At the MACE-MPA-0+D3(BJ) (machine-learned potential) level, BiSbSe$_3$ (space group R3m) shows a wavenumber of the lowest-lying optical phonon at the Brillouin zone centre (negative if imaginary) of 48.97 cm-1.
At the GGA-PBEsol level, Ba$_2$SnTiO$_6$ (space group P4/mmm) shows a wavenumber of the lowest-lying optical phonon at the Brillouin zone centre (negative if imaginary) of -234.1 cm-1, a mean high-frequency relative permittivity of 5.488, an orientationally averaged refractive index in the long-wavelength limit of 2.343 and a double refraction (n$_e$ − n$_o$) of -0.032.
At the PET-OMat-S (machine-learned potential) level, TiMoAl$_4$ (space group Amm2) shows a wavenumber of the lowest-lying optical phonon at the Brillouin zone centre (negative if imaginary) of 172.6 cm-1.
According to SevenNet-l3i5 (machine-learned potential), Cu$_2$CdSnO$_4$ (space group P$\bar{3}$m1) has a wavenumber of the lowest-lying optical phonon at the Brillouin zone centre (negative if imaginary) of 27.29 cm-1.
According to PET-OMat-S (machine-learned potential), Pb$_8$SnSiGe$_2$ (space group I4/mmm) has a wavenumber of the lowest-lying optical phonon at the Brillouin zone centre (negative if imaginary) of 34.13 cm-1.
According to PBE+D3(BJ), CdZnSSe (space group P3m1) (pressure: 6 GPa) has a wavenumber of the lowest-lying optical phonon at the Brillouin zone centre (negative if imaginary) of 19.44 cm-1.
According to GGA-PBE, SbGaNAs (space group Pmm2) has a wavenumber of the lowest-lying optical phonon at the Brillouin zone centre (negative if imaginary) of 84.81 cm-1.
At the rev-vdW-DF2 level, ZrSSe (space group P3m1) shows a wavenumber of the lowest-lying optical phonon at the Brillouin zone centre (negative if imaginary) of 114.7 cm-1.